DFT results

Q: What does rev-vdW-DF2 on r2SCAN+rVV10 geometries give for the reaction Hf-N + H2 → Hf-H + H-N of one molecule with one Hf-N bond in amorphous Hf2Si2O5N2 network (at one 2.01 Å bond picked for a low transition state, with the attacked Hf bonded to 3 O and 2 N, and the leaving N to 4 Hf at angles of 96°, 103° and 151° to the bond) (remark: not checked against measurements; a learned potential made the glass; the search is unsure in glasses with a metal)?
A: The insertion energy of the intact molecule from the gas phase to a site beside the bond in the empty glass is 0.14 eV.